4H-SiC (P63mc), C on Si's site next to Cl on C's site, 4H polytype, charge +2, spin 1/2, on the hexagonal site of Si and the quasi-cubic site of C, about Cs symmetry, nucleus: C with 3 C at 1.56 to 1.57 Å, part of the defect and with the most spin by HSE → ¹³C hyperfine A-tensor eigenvalue closest to zero 41.8 MHz, middle principal component of the carbon-13 HFC tensor (ordered by magnitude) 41.9 MHz, ¹³C hyperfine tensor eigenvalue with the largest absolute value 225 MHz, core-polarization contribution to the ¹³C isotropic hyperfine coupling constant -73.7 MHz